First-principles data

According to MACE-MPA-0 (machine-learned potential), YPt2Cu in I4/mmm has a VRH shear modulus G of 51.34 GPa, a Young's modulus (Voigt–Reuss–Hill average) of 137.5 GPa, a C11 of 186.2 GPa, a C12 of 125.2 GPa, a C13 of 113.2 GPa and a C33 of 211.1 GPa.
At the MACE-MPA-0 (machine-learned potential) level, Cs3Bi3S3Te2Se in Cm shows a VRH shear modulus G of 14.46 GPa, a Young's modulus (Voigt–Reuss–Hill average) of 37.19 GPa, a largest normal-mode wavenumber at the simulation cell's Brillouin-zone center of 206.0 cm⁻¹, a mixing energy relative to CsBiSTe and CsBiSSe in the R3m structure of 6.374 meV/atom, a Voigt-Reuss-Hill Poisson ratio ν_VRH of 0.286 and a longitudinal wave speed cL in a polycrystal of 2.920 km/s.
According to MACE-MPA-0 (machine-learned potential), K2Rb3AuO2Te in Pmm2 has a VRH shear modulus G of 11.22 GPa, a Young's modulus (Voigt–Reuss–Hill average) of 28.94 GPa, a largest normal-mode wavenumber at the simulation cell's Brillouin-zone center of 528.4 cm⁻¹, a mixing energy relative to K5AuO2Te and Rb5AuO2Te in the P4/mmm structure of 6.266 meV/atom, a Voigt-Reuss-Hill Poisson ratio ν_VRH of 0.290 and a longitudinal wave speed cL in a polycrystal of 3.128 km/s.
At the MACE-MPA-0 (machine-learned potential) level, ordered Rb0.5Na2.5As in Immm shows a VRH shear modulus G of 7.80 GPa, a Young's modulus (Voigt–Reuss–Hill average) of 20.25 GPa, a Voigt-Reuss-Hill Poisson ratio ν_VRH of 0.299, a longitudinal wave speed cL in a polycrystal of 3.479 km/s, a shear sound speed (polycrystalline) of 1.864 km/s and a Debye temperature from elastic constants of 194.4 K.
At the SevenNet-l3i5 (machine-learned potential) level, LiSbO2 in P2_1/m shows a VRH shear modulus G of 11.08 GPa, a Young's modulus (Voigt–Reuss–Hill average) of 23.02 GPa, a Voigt-Reuss-Hill Poisson ratio ν_VRH of 0.039, a longitudinal wave speed cL in a polycrystal of 2.434 km/s, a shear sound speed (polycrystalline) of 1.686 km/s and a Debye temperature from elastic constants of 211.8 K.
According to EAM (force field), Co3PtCu8Al2 in Pm has a VRH shear modulus G of 35.82 GPa, a Young's modulus (Voigt–Reuss–Hill average) of 97.92 GPa, a largest normal-mode wavenumber at the simulation cell's Brillouin-zone center of 384.1 cm⁻¹, a mixing energy relative to Pt2Cu4Al and Co2Cu4Al in the R3m structure of -10.48 meV/atom, a Voigt-Reuss-Hill Poisson ratio ν_VRH of 0.367 and a longitudinal wave speed cL in a polycrystal of 4.373 km/s.
At the MACE-MPA-0 (machine-learned potential) level, In3GaBP2As3 in C2 shows a VRH shear modulus G of 27.77 GPa, a Young's modulus (Voigt–Reuss–Hill average) of 72.84 GPa, a largest normal-mode wavenumber at the simulation cell's Brillouin-zone center of 416.0 cm⁻¹, a mixing energy relative to In3Ga2P2As3 and In3B2P2As3 in the Imm2 structure of 2.402 meV/atom, a Voigt-Reuss-Hill Poisson ratio ν_VRH of 0.312 and a HV (empirical estimate) of 4.193 GPa.
At the MACE-MPA-0 (machine-learned potential) level, Cr2SbTe6 in P-31m (remark: not the ground state) shows a VRH shear modulus G of 11.54 GPa, a Young's modulus (Voigt–Reuss–Hill average) of 31.26 GPa, a C11 of 60.49 GPa, a C12 of 23.52 GPa, a C13 of 28.75 GPa and a C33 of 41.34 GPa.